Calculated properties

According to r2SCAN meta-GGA, Zn₃₆SiSe₃₅ in P31m, trigonal has a volume of 22.8 Å3/atom.
At the r²SCANh level, NiThS₂ (nickel thorium sulfide) in P2₁/c, monoclinic shows a formation energy of -1.67 eV/atom.
According to r²SCAN+rVV10, Sr₃Cl₂F₄ in P4/nmm, tetragonal has a formation energy of -3.88 eV/atom.
At the r2SCAN meta-GGA level, Cr₅B₆ (chromium boride) in Cmmm, orthorhombic shows a volume of 8.1 Å3/atom.
At the DFT (PBEsol) level, the Sm-Ir-In compound Sm₃IrIn₅ in P6̄2m, hexagonal (remark: 4f moments left out) shows a net magnetic moment μ of 0.00 μB/atom.
At the r2SCAN meta-GGA level, the (101̄3) surface of Er-Pt-Ga compound ErPt₂Ga in P6₃/mmc, hexagonal shows a vacuum work function of 3.96 eV.
According to rev-vdW-DF2, CdSn23O36 in P1 has a calculated band gap of 1.98 eV.
At the r2SCAN meta-GGA level, Sc₄Ti₄TeO₁₆ in P1̄, triclinic shows a volume of 12.5 Å3/atom.
At the r²SCAN+rVV10 level, the (100) surface of ScGaO3 in C2/m shows a γ_surf of 0.86 J m⁻².
According to r2SCAN meta-GGA, the (102) surface of Ni₅AlGe (nickel aluminum germanide) in P4/mmm, tetragonal has a γ_surf of 2.07 J m⁻².
According to r2SCAN meta-GGA, V₃WNi₂N (vanadium tungsten nickel nitride) in Fd3̄m, cubic has an incompressibility of 261 GPa.
According to r2SCAN meta-GGA, the (100) surface of t-AlF₃ has a γ_surf of 1.06 J m⁻².